{"compound": "monoclinic hafnium(IV) oxide", "system": "Lu–Lu defect pair (Lu_{Hf}–Lu_{Hf}), charge -1, spin 1/2, about C1 symmetry, nucleus: O with 3 Hf at 2.05 to 2.15 Å, 2.68 Å from the atom with the most spin", "method": "HSE", "remark": "this charge is never the stable one", "¹⁷O isotropic hyperfine coupling constant [MHz]": -13.2, "¹⁷O anisotropic HFCC A_aniso (A∥ = A_iso + 2A_aniso) [MHz]": -12.5, "¹⁷O quadrupolar coupling constant C_Q [MHz]": -1.45, "nuclear quadrupole coupling asymmetry η": 0.69, "N↑ − N↓ in the atom's Voronoi cell [electrons]": 0.071, "local s-channel spin population (PAW-sphere projection) [electrons]": 0.002}
{"compound": "monoclinic zirconium(IV) oxide", "space_group": "P2_1/c", "system": "La–Cl defect pair (La_{Zr}–Cl_{O}), charge +1, spin 1/2, on the O site with 3 Zr at a mean 2.09 Å, about C1 symmetry, nucleus: O with 3 Zr at 2.03 to 2.18 Å, 2.65 Å from the atom with the most spin", "method": "HSE", "remark": "this charge is never the stable one", "¹⁷O isotropic hyperfine coupling constant [MHz]": -8.11, "¹⁷O anisotropic HFCC A_aniso (A∥ = A_iso + 2A_aniso) [MHz]": -7.58, "¹⁷O quadrupolar coupling constant C_Q [MHz]": -0.80, "nuclear quadrupole coupling asymmetry η": 0.55, "N↑ − N↓ in the atom's Voronoi cell [electrons]": 0.042, "local s-channel spin population (PAW-sphere projection) [electrons]": 0.001}
{"compound": "theta-aluminum(III) oxide", "system": "Si–Mg defect pair (Si_{Al}–Mg_{Al}), charge +1, spin 1/2, on the Al site with 4 O at a mean 1.77 Å and the Al site with 6 O at a mean 1.93 Å, about C1 symmetry, nucleus: O with 3 Al at 1.77 to 1.88 Å, 2.6 Å from the atom with the most spin", "method": "HSE", "remark": "HSE06, which gave the structure, may spread the hole too far", "¹⁷O isotropic hyperfine coupling constant [MHz]": -13.6, "¹⁷O anisotropic HFCC A_aniso (A∥ = A_iso + 2A_aniso) [MHz]": -12.2, "¹⁷O quadrupolar coupling constant C_Q [MHz]": 3.95, "nuclear quadrupole coupling asymmetry η": 0.30, "N↑ − N↓ in the atom's Voronoi cell [electrons]": 0.068, "local s-channel spin population (PAW-sphere projection) [electrons]": 0.002}
{"compound": "ordered Hf0.5Zr0.5O2", "space_group": "Pc", "system": "Y–C defect pair (Y_{Hf}–C_{O}), polar orthorhombic phase, Hf and Zr in alternate (001) planes, charge 0, spin 1/2, on the O site with 2 Hf and 2 Zr at a mean 2.19 Å, about C1 symmetry, nucleus: O with 1 C at 1.43 Å, 2 Zr at 2.17 to 2.22 Å and 2 Hf at 2.58 to 2.73 Å, 1.43 Å from the atom with the most spin", "method": "PBEsol on HSE06 geometries", "remark": "this charge is never the stable one", "¹⁷O isotropic hyperfine coupling constant [MHz]": -4.54, "¹⁷O anisotropic HFCC A_aniso (A∥ = A_iso + 2A_aniso) [MHz]": -18.4, "¹⁷O quadrupolar coupling constant C_Q [MHz]": -7.04, "N↑ − N↓ in the atom's Voronoi cell [electrons]": 0.112}